1. trigonal ordered Mg0.5Cd0.5Se (P3m1, trigonal): r2SCAN+rVV10 and r2SCAN (remark: signs depend on the cell's orientation) e15 component of the piezoelectric stress tensor 0.15 C/m², e22 component of the piezoelectric stress tensor -0.02 C/m², e31 component of the piezoelectric stress tensor 0.19 C/m², e33 component of the piezoelectric stress tensor -0.38 C/m²
2. monoclinic ZnMnAl4Se8 (C2, monoclinic): r2SCAN and HSE06 (remark: signs depend on the cell's orientation) e14 component of the piezoelectric stress tensor 0.00 C/m², e16 component of the piezoelectric stress tensor -0.09 C/m², e21 component of the piezoelectric stress tensor -0.11 C/m², e22 component of the piezoelectric stress tensor 0.00 C/m², e23 component of the piezoelectric stress tensor 0.11 C/m², e25 component of the piezoelectric stress tensor -0.01 C/m²
3. hexagonal Zn2WMoN4 (P-6m2, hexagonal): r²SCAN (remark: signs depend on the cell's orientation) e22 component of the piezoelectric stress tensor 0.33 C/m²
4. orthorhombic Ag2BiO3 (Pnn2, orthorhombic): r²SCAN (remark: signs depend on the cell's orientation) e15 component of the piezoelectric stress tensor -0.45 C/m², e24 component of the piezoelectric stress tensor 0.34 C/m², e31 component of the piezoelectric stress tensor 0.39 C/m², e32 component of the piezoelectric stress tensor 0.14 C/m², e33 component of the piezoelectric stress tensor 1.56 C/m²
5. monoclinic AsS2 (C2, monoclinic): r2SCAN+rVV10 and r2SCAN (remark: signs depend on the cell's orientation) e14 component of the piezoelectric stress tensor 0.01 C/m², e16 component of the piezoelectric stress tensor 0.15 C/m², e21 component of the piezoelectric stress tensor 0.15 C/m², e22 component of the piezoelectric stress tensor 1.02 C/m², e23 component of the piezoelectric stress tensor 0.06 C/m², e25 component of the piezoelectric stress tensor 0.04 C/m²
6. hexagonal NaNd3GeS7 (P63, hexagonal): r²SCAN (remark: signs depend on the cell's orientation) e14 component of the piezoelectric stress tensor -0.10 C/m², e15 component of the piezoelectric stress tensor -0.21 C/m², e31 component of the piezoelectric stress tensor -0.36 C/m², e33 component of the piezoelectric stress tensor 1.16 C/m²
7. triclinic AgIn3Se5 (P1, triclinic): r2SCAN+rVV10 and r2SCAN (remark: signs depend on the cell's orientation) e11 component of the piezoelectric stress tensor 0.04 C/m², e12 component of the piezoelectric stress tensor 0.12 C/m², e13 component of the piezoelectric stress tensor -0.14 C/m², e14 component of the piezoelectric stress tensor -0.13 C/m², e15 component of the piezoelectric stress tensor 0.03 C/m², e16 component of the piezoelectric stress tensor 0.02 C/m²
8. InGeAsS (P3m1): r2SCAN+rVV10 and r2SCAN (remark: signs depend on the cell's orientation) e15 component of the piezoelectric stress tensor -0.03 C/m², e22 component of the piezoelectric stress tensor -0.01 C/m², e31 component of the piezoelectric stress tensor 0.00 C/m², e33 component of the piezoelectric stress tensor -0.20 C/m²
9. orthorhombic SrLaInO4 (Pca21, orthorhombic): r²SCAN (remark: signs depend on the cell's orientation) e15 component of the piezoelectric stress tensor -0.10 C/m², e24 component of the piezoelectric stress tensor 0.01 C/m², e31 component of the piezoelectric stress tensor -0.52 C/m², e32 component of the piezoelectric stress tensor -0.07 C/m², e33 component of the piezoelectric stress tensor -0.12 C/m²
10. tetragonal MnHf(AsO4)2 (I-4m2, tetragonal): r2SCAN+U and HSE06 (remark: signs depend on the cell's orientation) e15 component of the piezoelectric stress tensor 0.38 C/m², e31 component of the piezoelectric stress tensor 0.18 C/m²
11. triclinic Ba2As6O11 (P1, triclinic): r²SCAN (remark: signs depend on the cell's orientation) e11 component of the piezoelectric stress tensor -0.06 C/m², e12 component of the piezoelectric stress tensor -0.02 C/m², e13 component of the piezoelectric stress tensor -0.21 C/m², e14 component of the piezoelectric stress tensor -0.12 C/m², e15 component of the piezoelectric stress tensor -0.07 C/m², e16 component of the piezoelectric stress tensor 0.12 C/m²
12. triclinic Ag3InF8 (P1, triclinic): PBEsol+U (remark: signs depend on the cell's orientation) e11 component of the piezoelectric stress tensor 0.00 C/m², e12 component of the piezoelectric stress tensor 0.03 C/m², e13 component of the piezoelectric stress tensor 0.00 C/m², e14 component of the piezoelectric stress tensor 0.02 C/m², e15 component of the piezoelectric stress tensor 0.02 C/m², e16 component of the piezoelectric stress tensor 0.01 C/m²
13. Mg2FeNbO6 (R3): r2SCAN+U and HSE06 (remark: signs depend on the cell's orientation) e11 component of the piezoelectric stress tensor -0.06 C/m², e14 component of the piezoelectric stress tensor 0.22 C/m², e15 component of the piezoelectric stress tensor 1.50 C/m², e22 component of the piezoelectric stress tensor 0.64 C/m², e31 component of the piezoelectric stress tensor 0.40 C/m², e33 component of the piezoelectric stress tensor 1.37 C/m²
14. hexagonal RbSnIO6 (P6322, hexagonal): r²SCAN (remark: signs depend on the cell's orientation) e14 component of the piezoelectric stress tensor 0.01 C/m²
15. monoclinic LaTiTaO6 (C2, monoclinic): r²SCAN (remark: signs depend on the cell's orientation) e14 component of the piezoelectric stress tensor 0.10 C/m², e16 component of the piezoelectric stress tensor -0.02 C/m², e21 component of the piezoelectric stress tensor -0.04 C/m², e22 component of the piezoelectric stress tensor 0.15 C/m², e23 component of the piezoelectric stress tensor -0.13 C/m², e25 component of the piezoelectric stress tensor 0.07 C/m²
16. rhombohedral ZnMnSn2O6 (R3, rhombohedral): r2SCAN+U and HSE06 (remark: signs depend on the cell's orientation) e11 component of the piezoelectric stress tensor 0.06 C/m², e14 component of the piezoelectric stress tensor 0.09 C/m², e15 component of the piezoelectric stress tensor 0.16 C/m², e22 component of the piezoelectric stress tensor 0.06 C/m², e31 component of the piezoelectric stress tensor 0.41 C/m², e33 component of the piezoelectric stress tensor 0.57 C/m²
17. monoclinic Bi6ZnO8(SO4)2 (C2, monoclinic): r²SCAN (remark: signs depend on the cell's orientation) e14 component of the piezoelectric stress tensor 0.11 C/m², e16 component of the piezoelectric stress tensor 0.12 C/m², e21 component of the piezoelectric stress tensor 0.47 C/m², e22 component of the piezoelectric stress tensor 1.29 C/m², e23 component of the piezoelectric stress tensor 0.74 C/m², e25 component of the piezoelectric stress tensor 0.04 C/m²
18. monoclinic SrTi2O5 (C2, monoclinic): r²SCAN (remark: signs depend on the cell's orientation) e14 component of the piezoelectric stress tensor 0.00 C/m², e16 component of the piezoelectric stress tensor 0.06 C/m², e21 component of the piezoelectric stress tensor 0.23 C/m², e22 component of the piezoelectric stress tensor 2.28 C/m², e23 component of the piezoelectric stress tensor 0.10 C/m², e25 component of the piezoelectric stress tensor -0.02 C/m²
19. triclinic MgW4O12 (P1, triclinic): r2SCAN+U and HSE06 (remark: signs depend on the cell's orientation) e21 component of the piezoelectric stress tensor -1.29 C/m², e22 component of the piezoelectric stress tensor -1.87 C/m², e23 component of the piezoelectric stress tensor 1.93 C/m², e24 component of the piezoelectric stress tensor 0.05 C/m², e25 component of the piezoelectric stress tensor -0.07 C/m², e26 component of the piezoelectric stress tensor 0.80 C/m²
20. triclinic SeS (P1, triclinic): r2SCAN+rVV10 and r2SCAN (remark: signs depend on the cell's orientation) e31 component of the piezoelectric stress tensor -0.01 C/m², e32 component of the piezoelectric stress tensor 0.00 C/m², e33 component of the piezoelectric stress tensor 0.00 C/m², e34 component of the piezoelectric stress tensor -0.05 C/m², e35 component of the piezoelectric stress tensor -0.10 C/m², e36 component of the piezoelectric stress tensor -0.01 C/m²
21. monoclinic Ga2Te5 (Cc, monoclinic): r2SCAN+rVV10 and r2SCAN (remark: signs depend on the cell's orientation) e31 component of the piezoelectric stress tensor -0.03 C/m², e32 component of the piezoelectric stress tensor -0.02 C/m², e33 component of the piezoelectric stress tensor -0.14 C/m², e35 component of the piezoelectric stress tensor 0.00 C/m²
22. orthorhombic BaAg2GeS4 (I222, orthorhombic): r²SCAN (remark: signs depend on the cell's orientation) e14 component of the piezoelectric stress tensor 0.07 C/m², e25 component of the piezoelectric stress tensor -0.16 C/m², e36 component of the piezoelectric stress tensor 0.06 C/m²
23. BiIn3S4 (Cc): r2SCAN+rVV10 and r2SCAN (remark: signs depend on the cell's orientation) e31 component of the piezoelectric stress tensor -0.17 C/m², e32 component of the piezoelectric stress tensor -0.45 C/m², e33 component of the piezoelectric stress tensor -0.67 C/m², e35 component of the piezoelectric stress tensor -0.03 C/m²
24. BaAu2GeSe2S2 (C2): r2SCAN+rVV10 and r2SCAN (remark: signs depend on the cell's orientation) e14 component of the piezoelectric stress tensor -0.22 C/m², e16 component of the piezoelectric stress tensor 0.10 C/m², e21 component of the piezoelectric stress tensor 0.11 C/m², e22 component of the piezoelectric stress tensor -0.01 C/m², e23 component of the piezoelectric stress tensor -0.02 C/m², e25 component of the piezoelectric stress tensor 0.01 C/m²